the reaction Cu(hfac)(cod)* → Cu(cyclo[CCH2CH2CHCHCH2CH2CH])(hfac)* + H* on Al-terminated θ-CuAl2(001) precovered with 13.7 H per nm² (1.83 nm² cell, cod: 1,5-cyclooctadiene, hfac: hexafluoroacetylacetonate) was studied in r2SCAN+rVV10//rev-vdW-DF2 (remark: the same calculation in rev-vdW-DF2 missed its lab check on clean surfaces' barriers; the barrier may be too high, as the path starts above the reactants' lowest state; the surface itself rearranges; the layer rearranges into a higher form than its reference, and a lower one may exist; may include a further rebuilding of the surface; a lower path, on which other bonds change too, may exist; it binds differently on the clean surface), where its energy of the transition state less that on the clean surface, both relative to the gas equals 1.47 eV.
B on C's site next to interstitial H in C (Fd-3m) (net spin 0 μB at charge 0 and 1 μB at charge -1) was studied in DFT-HSE06 (remark: the pair isn't bound at some charges; the carrier changes its orbital on the way; one vibration describes it poorly; from an extrapolated curve; such barriers missed their lab check, and real ones can be far lower), where its classical capture barrier from the configuration-coordinate curves (electron capture at charge 0) equals 1.92 eV and its Marcus capture barrier (electron capture at charge 0) equals 0.18 eV.
An O atom (bonded to 3 In and 1 Ga; 2.57 Å from the defect) at an O vacancy holding one H (charge +1; as H on metal; the missing O was bonded to 2 In and 2 Ga; nearest metals Ga at 2.0 Å, In at 2.0 Å, In at 2.2 Å, Ga at 2.5 Å and Ga at 3.7 Å) in amorphous ternary oxide containing indium and gallium in a mole ratio of 2 to 1 was studied in DFT-r2SCAN (remark: such values missed their lab check; a learned potential made the glass), where its quadrupole coupling C_Q of ¹⁷O equals -1.78 MHz and its field-gradient asymmetry η equals 0.65.
Within r2SCAN+rVV10, a metal-ferroelectric-metal stack of (111)-oriented Pca2_1 ZrO2 and Ag(111) electrodes at zero bias (6 cation planes thick, fcc Ag strained to fit the film, abrupt single-domain model, polarization counted from cubic fluorite) (remark: not checked against measurements) is found to have a mean out-of-plane polar cation-anion offset in the bulk of 0.17 Å.